HSE06 predicts that DyAuS<sub>2</sub> [R-3m] has a density of 6.54 g/cm³.
HSE06 gives BaPdSe [P2<sub>1</sub>3] a calculated least direct gap of 1.67 eV and a calculated band gap with spin-orbit coupling of 1.15 eV.